Computed values

Interstitial Au (Au(i)) in monoclinic O2Zr in No. 14 was studied in r2SCAN with HSE06 band edges (remark: a further charge may be stable; a lower state may be missing; the carriers may be the host's own), where its upper limit of the stable charge-state range equals 3 e and its lowest charge state that is stable equals -1 e.

Within r2SCAN with HSE06 band edges, Hf-site Er (ErHf) in polar orthorhombic HfO2 in No. 29 (remark: this method missed its lab check) is found to have an upper limit of the stable charge-state range of 1 e and a lowest charge state that is stable of -1 e.

Within r2SCAN with HSE06 band edges, interstitial Mg in C in Fd-3m (remark: the carriers may be the host's own; a lower state may be missing; a further charge may be stable) is found to have an upper limit of the stable charge-state range of 2 e and a lowest charge state that is stable of 0.00 e.

Interstitial C (C(i)) in tellurantimony (Sb2Te3) was studied in HSE06 (remark: a lower state may be missing; this method missed its lab check), where its upper limit of the stable charge-state range equals 0.00 e and its lowest charge state that is stable equals -2 e.

Si-site Au (AuSi) in 3C-CSi in No. 216 was studied in DD-RSH-CAM (remark: a charge may not be stable), where its upper limit of the stable charge-state range equals 2 e and its lowest charge state that is stable equals -2 e.

Zr-site Au (AuZr) in ordered Hf0.5Zr0.5O2 in No. 65 was studied in HSE06 (remark: a further charge may be stable), where its upper limit of the stable charge-state range equals 1 e and its lowest charge state that is stable equals -3 e.

Within DD-RSH-CAM, interstitial F (F(i)) in B-O5Ta2 (remark: a lower state may be missing; the guest may have taken a host atom's site; this method missed its lab check) is found to have an upper limit of the stable charge-state range of 3 e.

Mn on Zn's site in wurtzite ZnO in P63mc was studied in HSE06 (remark: a charge may not be stable; this method missed its lab check), where its upper limit of the stable charge-state range equals 2 e.

Within r2SCAN+rVV10 with HSE06 band edges, In-site Pd (PdIn) in zinc-blende InP is found to have an upper limit of the stable charge-state range of 1 e.

Within HSE06, N-site C (CN) in BN in No. 216 (remark: a further charge may be stable; not checked against measurements) is found to have an upper limit of the stable charge-state range of 0.00 e and a lowest charge state that is stable of -1 e.

Ge-site Hf (HfGe) in cristobalite-like GeSe2 in No. 122 was studied in HSE06 (remark: a further charge may be stable), where its upper limit of the stable charge-state range equals 0.00 e and its lowest charge state that is stable equals -2 e.

Interstitial Pd (Pd(i)) in α-Al2O3 in No. 167 was studied in DD-RSH-CAM (remark: a further charge may be stable; a lower state may be missing; the guest may have taken a host atom's site; this method missed its lab check), where its upper limit of the stable charge-state range equals 4 e.

Within HSE06, Si-site Al (AlSi) in zinc-blende Ge0.5Si0.5 (remark: not checked against measurements) is found to have an upper limit of the stable charge-state range of 0.00 e and a lowest charge state that is stable of -1 e.

Interstitial Cr (Cr(i)) in diamond-cubic Ge was studied in HSE06 (remark: a lower state may be missing; a further charge may be stable; this method missed its lab check), where its upper limit of the stable charge-state range equals 1 e and its lowest charge state that is stable equals 0.00 e.

N-site B (BN) in orthorhombic N5Ta3 (at the 4c position, 4 × Ta at ⟨d⟩ = 2.14 Å) was studied in HSE06 (remark: a lower state may be missing; a further charge may be stable), where its upper limit of the stable charge-state range equals 6 e.

Interstitial Si (Si(i)) in wurtzite InN in No. 186 was studied in HSE06 (remark: a further charge may be stable; a lower state may be missing; this method missed its lab check), where its upper limit of the stable charge-state range equals 4 e and its lowest charge state that is stable equals 0.00 e.

F-site Si (SiF) in rutile F2Mg was studied in DD-RSH-CAM (remark: a further charge may be stable), where its upper limit of the stable charge-state range equals 3 e and its lowest charge state that is stable equals -3 e.

Cd-site Al (AlCd) in cubic CdS in No. 216 was studied in DD-RSH-CAM (remark: a further charge may be stable; this method missed its lab check), where its upper limit of the stable charge-state range equals 1 e and its lowest charge state that is stable equals 0.00 e.

Within dielectric-dependent range-separated hybrid r2SCAN, substrate-free 1L 2H-WS2 containing an intralayer C interstitial (remark: a further charge may be stable) is found to have a largest stable q (signed) of 2 e and a stable charge state, min. of 0.00 e.

Within HSE06, interstitial Mg (Mg(i)) in zinc-blende InSb (remark: a lower state may be missing; this method missed its lab check) is found to have an upper limit of the stable charge-state range of 2 e and a lowest charge state that is stable of 0.00 e.

Within dielectric-dependent range-separated hybrid r2SCAN, Ge on Sn's site beside a vacancy of S in free-standing monolayer 1T-SnS2 is found to have a largest stable q (signed) of 2 e and a stable charge state, min. of -2 e.

Ga-site Hf (HfGa) in monoclinic Ga2O3 (at the 4i position with 6 O nearest neighbours at 2.00 Å on average) was studied in HSE06 (remark: a further charge may be stable; this method missed its lab check), where its upper limit of the stable charge-state range equals 1 e and its lowest charge state that is stable equals 0.00 e.

W on Al's site in GaAl7N8 in Cm (an ordered alloy, on the 4b site with 4 N neighbours at a mean 1.89 Å) was studied in DD-RSH-CAM, where its upper limit of the stable charge-state range equals 3 e and its lowest charge state that is stable equals -2 e.

Interstitial Fe (Fe(i)) in diamond cubic Si was studied in HSE06 (remark: a lower state may be missing; this method missed its lab check), where its upper limit of the stable charge-state range equals 1 e and its lowest charge state that is stable equals 0.00 e.